CoNi, (001) film, about 8 Å thick ({10-11} on the underlying hexagonal axes), with Ir for the outermost Co
functional: HLE17
E_vac − EF: 5.8 eV

BrCs₂Hg [Cmcm]
functional: GGA-PBEsol
cell volume per atom: 49 Å³ per atom

FeMoV₂ [Fm3̄m]
functional: PET-OMat-S (machine-learned potential)
cell volume per atom: 13 Å³ per atom

AcHLiSb [P3m1], neutral Va_{Sb} defect, 32-atom simulation cell
functional: DD-RSH-CAM
remark: doubtful
net magnetic moment of the simulation cell (spin only): 0.500 Bohr magnetons
largest local spin magnetic moment μ_spin: 0.016 Bohr magnetons

CoFe₇ [I4/mmm]
functional: PBEsol+SOC
mean density of states in a window of roughly ±0.2 eV centred on EF: 0.782 states/eV per atom
largest local spin magnetic moment μ_spin: 2.459 Bohr magnetons
magnitude of the largest atomic orbital magnetic moment: 0.077 Bohr magnetons

NiPt [C2/m], Ag_{Ni} defect (next to 4 Ni and 8 Pt), 1 out of 16
functional: r²SCAN
mean density of states in a window of roughly ±0.4 eV centred on EF: 0.987 states/eV per atom
spin polarization near the Fermi level: -50.74 %
net magnetic moment of the simulation cell (spin only): 17.84 Bohr magnetons
largest local spin magnetic moment μ_spin: 0.998 Bohr magnetons

Mo₃Nb(110) slab [Fm3̄m], d_slab = 4.5 Å
functional: r²SCAN
E_vac − EF: 4.3 eV

Ag₇Au₄In₄Ni [P4̄3m]
functional: r²SCAN
mean density of states in a window of roughly ±0.4 eV centred on EF: 0.316 states/eV per atom

La2InGe [Amm2], neutral La vacancy (next to 4 Ge and 3 In), 28-atom cell
functional: r²SCAN
mean density of states in a window of roughly ±0.4 eV centred on EF: 0.750 states/eV per atom

magnesium zirconium trioxide(101̄1) slab [R3̄], d_slab = 8.8 Å
functional: HSE
mean distance to the closest neighbouring atom: 1.963 Å
separation of the film's two opposite outermost atomic planes: 8.097 Å
closest atom–atom distance: 1.875 Å

BaCaIr₂O₈ [C2]
functional: vdW-DF-C09
mean density of states in a window of roughly ±0.4 eV centred on EF: 0.607 states/eV per atom
spin polarization near the Fermi level: 38.72 %
largest local spin magnetic moment μ_spin: 0.475 Bohr magnetons

PtNiCu3 [Imm2], (010) surface, 3.5 Å film
functional: GGA-PBEsol
E_vac − EF: 4.8 eV